amorphous In-Zn mixed oxide with a molar In-to-Zn ratio of 1:2, metal atom (of those within 4 Å) whose 1s level changes most at interstitial H (charge +1) by r2SCAN ΔSCF (remark: not checked against measurements; a learned potential made the glass; without the cell's charged background, about 0.2 eV higher per unit of positive charge; some sites aren't minima in HSE06; some sites include a lasting rearrangement of the glass) → core-level Zn 2p binding-energy shift (relative to its element's mean in the defect-free film, mean over 21 sites where that is Zn) 0.25 eV, core-level Zn 2p binding-energy shift (relative to its element's mean in the defect-free film, lowest of 21 sites where that is Zn) -0.22 eV, core-level Zn 2p binding-energy shift (relative to its element's mean in the defect-free film, highest of 21 sites where that is Zn) 0.55 eV, core-level Zn 2p binding-energy shift (relative to its element's mean in the defect-free film, mean over the 17 sites where it's bonded to 4 O) 0.28 eV, core-level Zn 2p binding-energy shift (relative to its element's mean in the defect-free film, mean over the 3 sites where it's bonded to 5 O) 0.00 eV